{"compound": "Tl", "space_group": "P63/mmc, No. 194", "system": "structure optimized with r2SCAN", "method": "r²SCAN with spin–orbit coupling + Boltzmann transport with a constant mean free path", "remark": "not checked against measurements", "transverse orbital magnetoresistance Δρ/ρ (averaged over three axes, with field times mean free path at 100 T nm) [%]": 0.62, "transverse orbital magnetoresistance Δρ/ρ (averaged over three axes, with field times mean free path at 1000 T nm) [%]": 19, "longitudinal orbital magnetoresistance Δρ/ρ (averaged over three axes, with field times mean free path at 100 T nm) [%]": 0.23, "longitudinal orbital magnetoresistance Δρ/ρ (averaged over three axes, with field times mean free path at 1000 T nm) [%]": 8.4}